DFT results

Task: estimate the r²SCAN result for a (116) slab of Fe-Pt compound Fe₂Pt (I4₁/amd, #141).
Answer: work function φ 4.90 eV

Q: What does r²SCAN give for NOBr (Pnma, #62) (element: N, hole: whole)?
A: The E(first peak) − E(first inflection) is 0.4 eV.